Compound & Case & Method & Remark & Result \\
\hline
regular aluminum-oxygen bond near the interface of amorphous Al2O3 on amorphous InGaZnO4 & 0.3 Å into the amorphous InGaZnO4 from interface 1, total charge 0, reaction: among the atoms of Al-O + H2, a step that breaks In-O, Zn-O, Zn-O and H-H and forms Zn-O, Zn-H, Zn-O and O-H & HISS & one path at one site in one model; a more direct path may be much lower; not checked against measurements & forward barrier 2.01 eV; reverse barrier 1.11 eV \\
SiO2 on Si(001) (model 2) & Si dangling bond (backed by three Si, a centre of the Pb family) near the interface, 1.1 Å into the Si from interface 1, total charge 0, reaction: Si-H → H in one of that atom's back bonds & HISS & one path at one site in one model; the same calculation in HSE06 missed its lab check & forward barrier 1.84 eV; reverse barrier 0.27 eV; reaction energy (final less initial state) 1.57 eV \\
an O vacancy near the interface of amorphous SiO2 on amorphous InGaZnO4 & 0.7 Å into the amorphous InGaZnO4 from interface 2, total charge +1, reaction: H in the O vacancy → the vacancy + H on a nearby anion & HISS & one path at one site in one model; the reactants have a lower arrangement; not checked against measurements & forward barrier 1.57 eV \\
regular gallium-oxygen bond near the interface of amorphous Al2O3 on amorphous InGaZn4O7 & 0.3 Å into the amorphous InGaZn4O7 from interface 1, total charge 0, reaction: Ga-O + H2 → Ga-H + H-O & DFT (r2SCAN) & one path at one site in one model; an end point may not be fully relaxed; not checked against measurements & forward barrier 0.98 eV \\
an O vacancy near the interface of amorphous Al2O3 on amorphous InGa3Zn2O8 & 1.1 Å into the amorphous InGa3Zn2O8 from interface 1, total charge 0, reaction: the O vacancy + H2 → 2 H on its cations & DFT (r2SCAN) & one path at one site in one model; not checked against measurements & forward barrier 0.57 eV; reverse barrier 1.44 eV; reaction energy (final less initial state) -0.86 eV \\
an O vacancy near the interface of amorphous HfO2 on amorphous SiO2 & 0.3 Å into the amorphous HfO2 from interface 1, total charge +2, reaction: H in the O vacancy + H on a nearby anion → the vacancy + H2 & HISS & one path at one site in one model; may include a change elsewhere in the stack; not checked against measurements & forward barrier 2.19 eV; reverse barrier 1.72 eV; reaction energy (final less initial state) 0.48 eV \\
regular Si-Si bond near the interface of SiO2 on relaxed Si0.25Ge0.75(001) & 0.7 Å into the Si0.25Ge0.75 from interface 2, total charge +1, reaction: Si-H-Si → Si-Si + H on a nearby anion & HISS & one path at one site in one model; not checked against measurements & forward barrier 2.12 eV \\
Si3≡C• dangling bond near the Al2O3/4H-SiC(0001) interface & 1.0 Å into the 4H-SiC from interface 2, the C face, (000-1), of 4H-SiC against Al2O3, total charge 0, reaction: C-H → bare C + H in a nearby bond & DFT (r2SCAN) & one path at one site in one model; the same calculation in HSE06 missed its lab check & forward barrier 3.01 eV \\
regular gallium-oxygen bond near the interface of amorphous HfO2 on amorphous InGa3Zn2O8 & 2.2 Å into the amorphous InGa3Zn2O8 from interface 1, total charge 0, reaction: Ga-O + NH3 → Ga-NH2 + H-O & RPBE & one path at one site in one model; more than one step, with one saddle converged; no saddle lies above both ends; not checked against measurements & forward barrier 0.91 eV \\
normal Si-Si linkage near the interface of Si-lattice-matched strained Si0.75Ge0.25(001) with SiO2 & 1.6 Å into the Si0.75Ge0.25 from interface 1, total charge 0, reaction: Si-Si + NH3 → Si-NH2 + H-Si & RPBE & one path at one site in one model; the start differs between HSE06 and r2SCAN; not checked against measurements & forward barrier 2.39 eV; reaction energy (final less initial state) 0.87 eV \\
near-interface trivalent silicon (two Si back bonds, one O back bond), HfO2/SiO2 bilayer on Si(001) & 0.6 Å into the Si from interface 1, the upper (001) face of Si against SiO2, total charge 0, reaction: Si-H + NH3 → Si-NH2 + H2 & RPBE & one path at one site in one model; an end point may not be fully relaxed; not checked against measurements & forward barrier 1.12 eV; reverse barrier 1.20 eV; reaction energy (final less initial state) -0.08 eV \\
Ga dangling bond back-bonded to three N atoms near the interface of Si3N4 on the polar faces of GaN & 0.6 Å into the GaN from interface 1, the Ga face, (0001), of GaN against Si3N4, total charge 0, reaction: Ga-H + HF → Ga-F + H2 & RPBE & one path at one site in one model; a doubtful saddle; no saddle lies above both ends; not checked against measurements & forward barrier 0.00 eV; reverse barrier 0.84 eV \\
threefold-coordinated N with a dangling bond (bonded to two Ga and one Al) near Si3N4/Al0.25Ga0.75N interfaces on polar Al0.25Ga0.75N faces & 0.8 Å into the Al0.25Ga0.75N from interface 2, the N face, (000-1), of Al0.25Ga0.75N against Si3N4, total charge 0, reaction: N• + H2 → N-H + H & hybrid DFT (HSE06) & one path at one site in one model; the released atom ends up bonded, not free; more than one step, with one saddle converged; not checked against measurements & forward barrier 0.35 eV; reverse barrier 0.90 eV \\
regular indium-oxygen bond near the interface of amorphous HfO2 on amorphous InGaZn4O7 & 0.7 Å into the amorphous InGaZn4O7 from interface 2, total charge 0, reaction: among the atoms of In-O + HF, a step that breaks Ga-F, Zn-O, Zn-O, Zn-O, O-Hf, Hf-O, Hf-O and O-H and forms Zn-F, Zn-O, Zn-O, O-Hf, O-Hf, Hf-O, Hf-O and O-H & HISS & one path at one site in one model; a more direct path may be much lower; an end point may not be fully relaxed; may include a change elsewhere in the stack; more than one step, with one saddle converged; not checked against measurements & forward barrier 1.04 eV; reverse barrier 0.95 eV \\
missing O atom near the interface of amorphous ZrO2 with amorphous SiO2 & 2.0 Å into the amorphous ZrO2 from interface 1, total charge +1, reaction: H in the O vacancy → the vacancy + H on a nearby anion & DFT (r2SCAN) & one path at one site in one model; not checked against measurements & forward barrier 2.76 eV \\
three-coordinated Si defect (2 × Si, 1 × O neighbors) near the interface of Si(001) with Al2O3 & 0.6 Å into the Si from interface 2, the lower (001) face of Si against Al2O3, total charge 0, reaction: Si-H → bare Si + H in a nearby bond & RPBE & one path at one site in one model; the same calculation in HSE06 missed its lab check & forward barrier 2.51 eV; reverse barrier 0.52 eV; reaction energy (final less initial state) 1.99 eV \\
near-interface Ge dangling bond backed by three Ge, SiO2 on Ge(001) & 0.7 Å into the Ge from interface 1, total charge 0, reaction: Ge• + HF → Ge-F + H & RPBE & one path at one site in one model; the released atom ends up bonded, not free; an end point may not be fully relaxed; not checked against measurements & forward barrier 1.75 eV; reverse barrier 1.04 eV; reaction energy (final less initial state) 0.70 eV \\
threefold-coordinated Si atom bonded to two N and one O, close to the Si4O5N2/Si(001) interface & 4.1 Å into the amorphous Si4O5N2 from interface 1, total charge 0, reaction: Si• + HCl → Si-Cl + H & RPBE & one path at one site in one model; the released atom ends up bonded, not free; a doubtful saddle; no saddle lies above both ends; not checked against measurements & forward barrier 0.00 eV \\
a Si dangling bond (backed by three C) near the interface of nitrided SiO2 on the polar faces of 4H-SiC & 0.7 Å into the 4H-SiC from interface 1, the Si face, (0001), of 4H-SiC against nitrided SiO2, total charge 0, reaction: Si-H → bare Si + H in a nearby bond & RPBE & one path at one site in one model; the bonds that change differ from those named; the same calculation in HSE06 missed its lab check & forward barrier 4.22 eV; reverse barrier 0.41 eV; reaction energy (final less initial state) 3.82 eV \\
a Si dangling bond (backed by two Si and one O) near the interface of HfO2 on Si(001) & 0.6 Å into the Si from interface 2, the lower (001) face of Si against HfO2, total charge 0, reaction: Si-H → bare Si + H in a nearby bond & DFT (r2SCAN) & one path at one site in one model; the same calculation in HSE06 missed its lab check & forward barrier 2.59 eV; reverse barrier 0.48 eV; reaction energy (final less initial state) 2.10 eV \\
an O vacancy near the interface of amorphous Al2O3 on amorphous SiO2 & 0.6 Å into the amorphous Al2O3 from interface 1, total charge +1, reaction: H in the O vacancy → the vacancy + H on a nearby anion & HISS & one path at one site in one model; not checked against measurements & forward barrier 2.25 eV; reverse barrier 0.49 eV; reaction energy (final less initial state) 1.76 eV \\
unsaturated bond on a Ga atom bonded to three As atoms, close to the interface of HfO2 on GaAs(110) & 1.0 Å into the GaAs from interface 2, the lower (110) face of GaAs against HfO2, total charge +1, reaction: Ga-H + H on an anion → bare Ga + H2 & HISS & one path at one site in one model; the reactants have a lower arrangement; not checked against measurements & forward barrier 0.15 eV; reaction energy (final less initial state) -0.40 eV \\
unsaturated bond on a Ga atom bonded to three N atoms, close to the interface of Al2O3 on Al0.25Ga0.75N(0001) & 0.9 Å into the Al0.25Ga0.75N from interface 1, the Ga face, (0001), of Al0.25Ga0.75N against Al2O3, total charge 0, reaction: Ga• + HCl → Ga-Cl + H & LC-ωPBE & one path at one site in one model; not checked against measurements & forward barrier 0.07 eV; reverse barrier 0.64 eV; reaction energy (final less initial state) -0.57 eV \\
vacant oxygen site near the boundary between the Al2O3 overlayer and indium-terminated InP(001) & 0.1 Å into the amorphous Al2O3 from interface 1, the upper cation-terminated (001) face of InP against Al2O3, total charge +1, reaction: H in the O vacancy → the vacancy + H on a nearby anion & HISS & one path at one site in one model; not checked against measurements & forward barrier 1.50 eV \\
near-interface trivalent silicon (two Si back bonds, one O back bond), Hf0.5Zr0.5O2/SiO2 bilayer on Si(001) & 0.6 Å into the Si from interface 1, the upper (001) face of Si against SiO2, total charge 0, reaction: Si• + H2 → Si-H + H & r2SCAN+rVV10 & one path at one site in one model; the released atom ends up bonded, not free; the same calculation in HSE06 missed its lab check & forward barrier 0.83 eV; reverse barrier 0.68 eV; reaction energy (final less initial state) 0.15 eV \\
Si2N2O layer on Si(001) & Si dangling bond (backed by three Si, a centre of the Pb family) near the interface, 0.8 Å into the Si from interface 1, total charge 0, reaction: Si-H → bare Si + H in a nearby bond & RPBE & one path at one site in one model; more than one step, with one saddle converged; the same calculation in HSE06 missed its lab check & forward barrier 2.44 eV; reverse barrier 0.75 eV \\
near-interfacial oxygen vacancy in the Al2O3/GaN(0001) system & 1.1 Å into the amorphous Al2O3 from interface 1, the Ga face, (0001), of GaN against Al2O3, total charge +1, reaction: H in the O vacancy → the vacancy + H on a nearby anion & hybrid DFT (HSE06) & one path at one site in one model; not checked against measurements & forward barrier 1.90 eV; reverse barrier 0.69 eV; reaction energy (final less initial state) 1.20 eV \\
Ge dangling bond back-bonded to three O atoms near the GeO2/Ge(001) interface & 3.7 Å into the amorphous GeO2 from interface 2, total charge 0, reaction: Ge-H + H2O → Ge-OH + H2 & r2SCAN+rVV10 & one path at one site in one model; not checked against measurements & forward barrier 2.17 eV \\
regular gallium-oxygen bond near the interface of amorphous HfO2 on amorphous InGaZnO4 & 1.4 Å into the amorphous InGaZnO4 from interface 1, total charge 0, reaction: among the atoms of Ga-O + HF, a step that breaks Ga-O, In-O, In-O, In-O, In-F, In-O, In-O, Zn-O, Zn-O, O-Hf, O-Hf and Hf-O and forms Ga-F, Ga-O, Ga-O, Ga-O, In-O, In-O, In-O, In-O, Zn-O, O-Hf, Hf-O, Hf-O and Hf-H & hybrid DFT (HSE06) & one path at one site in one model; a more direct path may be much lower; may include a change elsewhere in the stack; not checked against measurements & forward barrier 1.27 eV; reverse barrier 0.15 eV \\
a regular O atom near the interface of amorphous Al2O3 on ZnO(11-20) & 2.3 Å into the amorphous Al2O3 from interface 2, total charge +1, reaction: O-H → H on another O, sought towards the channel's middle & DFT (r2SCAN) & one path at one site in one model; an end point may not be fully relaxed; not checked against measurements & forward barrier 0.48 eV; reverse barrier 0.68 eV; reaction energy (final less initial state) -0.20 eV \\
regular Si-O bond near the interface of SiO2 on the polar faces of GaN & 1.3 Å into the amorphous SiO2 from interface 1, the Ga face, (0001), of GaN against SiO2, total charge 0, reaction: Si-O + H2O → Si-OH + H-O & RPBE & one path at one site in one model; an end point may not be fully relaxed; more than one step, with one saddle converged; not checked against measurements & forward barrier 2.20 eV \\
regular In-O bond near the interface of amorphous Al2O3 on cubic bixbyite (Ia3̄) In2O3(001) & 0.6 Å into the bixbyite In2O3 from interface 2, total charge 0, reaction: In-O + H2O → In-OH + H-O & HISS & one path at one site in one model; the reactants have a lower arrangement; not checked against measurements & forward barrier 0.73 eV; reaction energy (final less initial state) 0.42 eV \\